Within r2SCAN+rVV10, Ba5Sb2P [C2/c] is found to have a formation energy from the elements of -1.20 eV per atom.

ZrSb2 [I4/mcm] was studied in r2SCAN meta-GGA, where its formation energy from the elements equals -0.60 eV per atom.

Within r2SCAN+rVV10, Li14Cu12Te13 [R3] is found to have a formation energy from the elements of -0.64 eV per atom.

Within r2SCAN meta-GGA, Mn2Ir3Ga [P4/mmm] is found to have a formation energy from the elements of -0.44 eV per atom.